| Crystal | Symmetry | Case | Method | Remark | Result |
|---|---|---|---|---|---|
| HgTl | Pm-3m, no. 221 | (110) face, t_film = 13.3 Å | vdW-DF | - | DOS within ~0.2 eV of EF 0.515 states/eV per atom |
| Y2SnS | I41/amd, no. 141 | - | PBEsol | - | Debye temperature ΘD from the average sound velocity 302.8 K |
| K3RbLi4Te4 | I4mm | - | AK13 | doubtful | conduction-band effective mass 0.74 m0 |
| Pd2AsTe | P-6m2, no. 187 | (11-20) face, t_film = 4.0 Å | WC | - | vacuum work function 4.61 eV |
| NiPtBi2O8 | P2/m, no. 10 | Zr incorporated on the Bi sublattice, 1 out of 4 | LDA | - | DOS within ~0.4 eV of EF 0.424 states/eV per atom; spin polarization around the Fermi energy -6.41 %; net spin magnetisation per cell 2.492 μB; highest spin moment of any atom 0.919 μB |
| Y4RuCu3 | - | slab model of the (110) surface, thickness ≈ 7 Å, Zn substituted for the outermost Cu | EV93 | - | vacuum work function 3.15 eV |
| VCo2NiSi5 | P3m1, no. 156 | In incorporated on the Si sublattice (site 1 of 5), 1 out of 20 | r2SCAN+rVV10 | - | DOS within ~0.4 eV of EF 0.292 states/eV per atom |
| Ta5VRhNi | Pmm2, no. 25 | - | AM05 | doubtful: it includes the strain energy of another functional's geometry | formation energy -0.18 eV/atom |
| AgCuGeSe3 | Cc, no. 9 | (010) face, t_film = 18.1 Å | HISS | - | theoretical bandgap energy 1.12 eV |
| MgScAg2F7 | Imm2 | O substituting for F (site 1 of 6), 1 in 28 | HSE06 | - | cell parameter a 7.515 Å; lattice parameter b 10.59 Å; lattice constant c 7.843 Å; average distance from the dopant site to its 2 nearest neighbors 2.089 Å; relative change in volume per atom 0.174 % |
| MgZr4Rh5 | P4/mmm, no. 123 | (110) face, t_film = 9.2 Å | r2SCAN | - | vacuum work function 3.99 eV |
| tetragonal cesium pertechnetate | - | - | HSE06 | - | theoretical bandgap energy 5.31 eV |